a (11-20)-oriented Ba4N2HBr surface (R-3m) (10.0 Å thin film) was studied in TM (remark: doubtful: it includes the strain energy of another functional's geometry), where its surface formation energy equals 0.60 J m⁻².